Simulation summary

Formula; Case; Theory; Remark; Net number of unpaired spins (1.6 Å apart)
Hf + Tl system (two neutral atoms in free space); spin-polarized (unrestricted), lowest state found; scalar-relativistic CCSD(T); "less sure, as one determinant describes the pair poorly; unlike r2SCAN's"; 1